At the transition-state theory on RPBE with r2SCAN+rVV10's prefactor level, a single Pt adatom at a close-packed step of Ag(100) (remark: the same calculation in r2SCAN+rVV10 missed its lab check on barriers; the adatom is metastable, as it's lower once it enters or rearranges the surface; the prefactor is assumed, and may be tenfold off) shows a rate per path of descending the step by exchange (25 °C) of 1.4e+07 s⁻¹, a rate per path of descending the step by exchange (100 °C) of 1.5e+08 s⁻¹, a rate per path of descending the step by exchange (250 °C) of 2.5e+09 s⁻¹ and a rate per path of descending the step by exchange (400 °C) of 1.1e+10 s⁻¹.
According to transition-state theory on RPBE with r2SCAN+rVV10's prefactor, a single Fe adatom at an A step (with a square microfacet) of Re(0001) (remark: the same calculation in r2SCAN+rVV10 missed its lab check on barriers; the prefactor is assumed, and may be tenfold off) has a rate per path of descending the step by exchange (25 °C) of 2.5 s⁻¹, a rate per path of descending the step by exchange (100 °C) of 660 s⁻¹, a rate per path of descending the step by exchange (250 °C) of 380000 s⁻¹ and a rate per path of descending the step by exchange (400 °C) of 1.3e+07 s⁻¹.